Calculated properties

tetragonal U-Ru-Ga compound URuGa₅ (P4/mmm, no. 123) | PBEsol | volume 17.5 Å³ per atom
cubic magnesium gold aluminum silicide Mg₄Au₈Al₃Si (Pm3̄m, no. 221) | PBEsol | volume 16.5 Å³ per atom
rhombohedral Cd₂BiSbO₆ (R3̄, no. 148) | r2SCAN | volume 13.8 Å³ per atom
tetragonal strontium silver sulfide SrAg₂S₂ (I4/mmm, no. 139) | PBEsol+D3 | volume 19.9 Å³ per atom